| Formula | Case | Method | Remark | Result |
|---|---|---|---|---|
| Ni(111) slab with a CH₃O adsorbate layer | 0.85 nm² surface supercell | r2SCAN+rVV10//rev-vdW-DF2 | not checked against measurements | mean energy of formation per adspecies at a surface density of 1.2 nm⁻², relative to CH₄(g), H₂O(g) and H₂(g) 0.31 eV; mean energy of formation per adspecies at a surface density of 2.4 nm⁻², relative to CH₄(g), H₂O(g) and H₂(g) 0.31 eV; mean energy of formation per adspecies at a surface density of 8.3 nm⁻², relative to CH₄(g), H₂O(g) and H₂(g) 0.60 eV; mean energy of formation per adspecies at a surface density of 9.4 nm⁻², relative to CH₄(g), H₂O(g) and H₂(g) 0.74 eV |
| O/ScSi(010) (adatom layer, Sc/Si-terminated surface, c < a < b) | 1.16 nm² surface supercell | r2SCAN+rVV10//rev-vdW-DF2 | not checked against measurements; lies above a mixture of thinner and denser layers in rev-vdW-DF2; the program warned about an electronic state | average formation energy per adsorbate with respect to O₂ gas, 5.2 adsorbates/nm² -4.24 eV; average formation energy per adsorbate with respect to O₂ gas, 6.9 adsorbates/nm² -4.31 eV |
| CN(ads) on NiAl(110), mixed Al–Ni termination | 0.94 nm² surface supercell | RPBE//rev-vdW-DF2 | not checked against measurements | mean energy of formation per adspecies at a surface density of 1.1 nm⁻², relative to CH₄(g), NH₃(g) and H₂(g) 2.97 eV; mean energy of formation per adspecies at a surface density of 3.2 nm⁻², relative to CH₄(g), NH₃(g) and H₂(g) 2.99 eV; mean energy of formation per adspecies at a surface density of 4.3 nm⁻², relative to CH₄(g), NH₃(g) and H₂(g) 2.98 eV; mean energy of formation per adspecies at a surface density of 6.4 nm⁻², relative to CH₄(g), NH₃(g) and H₂(g) 2.99 eV; mean energy of formation per adspecies at a surface density of 8.5 nm⁻², relative to CH₄(g), NH₃(g) and H₂(g) 3.17 eV; mean energy of formation per adspecies at a surface density of 9.6 nm⁻², relative to CH₄(g), NH₃(g) and H₂(g) 3.28 eV |
| OH-covered Mo/N-terminated β-Mo₂N(001) surface | 1.08 nm² surface supercell | optB88-vdW//rev-vdW-DF2 | not checked against measurements | average formation energy per adsorbate at a coverage of 12.0 nm⁻², relative to gas-phase H₂O and H₂ -1.09 eV; average formation energy per adsorbate at a coverage of 13.0 nm⁻², relative to gas-phase H₂O and H₂ -0.96 eV; average formation energy per adsorbate at a coverage of 14.8 nm⁻², relative to gas-phase H₂O and H₂ -0.74 eV; average formation energy per adsorbate at a coverage of 16.7 nm⁻², relative to gas-phase H₂O and H₂ -0.51 eV |
| CH(ads) on CoSi₂(110), mixed Co–Si termination | 1.21 nm² surface supercell | RPBE//rev-vdW-DF2 | not checked against measurements; the surface itself rearranges | average formation energy per adsorbate at a coverage of 9.9 nm⁻², relative to gas-phase CH₄ and H₂ 1.72 eV; average formation energy per adsorbate at a coverage of 12.4 nm⁻², relative to gas-phase CH₄ and H₂ 2.12 eV |
| an adlayer of Cp on N-terminated ε-TaN(10-11) | 1.12 nm² cell | RPBE//rev-vdW-DF2 | not checked against measurements | average formation energy per adsorbate at a coverage of 0.9 nm⁻², relative to gas-phase CH₄ and H₂ 5.63 eV; average formation energy per adsorbate at a coverage of 1.8 nm⁻², relative to gas-phase CH₄ and H₂ 5.64 eV; average formation energy per adsorbate at a coverage of 3.6 nm⁻², relative to gas-phase CH₄ and H₂ 6.00 eV |
| adsorbed (CH₃)₃CN layer on Si-terminated h-MoSi₂(101̄1) | 1.78 nm² surface supercell | r2SCAN+rVV10//rev-vdW-DF2 | not checked against measurements | mean energy of formation per adspecies at a surface density of 3.9 nm⁻², relative to CH₄(g), NH₃(g) and H₂(g) 2.54 eV |
| adlayer of NiCp on Ni/Si-terminated NiSi(010) (axes b < a < c) | 1.16 nm² surface supercell | optB88-vdW//rev-vdW-DF2 | not checked against measurements | mean formation energy per adsorbate at 0.9 per nm², against Ni(s), CH₄(g) and H₂(g) 4.13 eV; mean formation energy per adsorbate at 1.7 per nm², against Ni(s), CH₄(g) and H₂(g) 4.25 eV; mean formation energy per adsorbate at 2.6 per nm², against Ni(s), CH₄(g) and H₂(g) 4.32 eV |